Calculated properties

AcRb2S4U (P2/m, #10) | r²SCAN+rVV10 | energy above the ground-state hull 13 meV/atom | atomization energy per atom 4.93 eV atom⁻¹ | D_calc 5.18 g/cm3 | formation energy E_f calculated with spin–orbit coupling (SOC) -1.936 eV atom⁻¹
C20H10Br2N2 (C2/c, #15) | DFT-r2SCAN | r2SCAN E_g w/o SOC 1.76 eV
CaMo2O8Pb (P-3m1, #164) | r²SCAN+SOC | spin-splitting energy ΔE (VB) 0.00 meV | valence-band spin-splitting coefficient α 0.00 eV Å | conduction-band spin splitting Δ_c 0.00 meV | conduction-band spin-splitting coefficient α 0.00 eV Å
CaPdSi2Zn (I-4m2, #119) | DFT-r2SCAN | unsigned quadrupole coupling constant (QCC) of Pd 22.4 MHz | highest NQR transition frequency for Pd 6.73 MHz | main component V_zz of the EFG tensor at Zn -1.24 ×10²¹ V/m² | Zn quadrupolar asymmetry parameter η_Q 0.00 | unsigned quadrupole coupling constant (QCC) of Zn 3.66 MHz | highest NQR transition frequency for Zn 1.10 MHz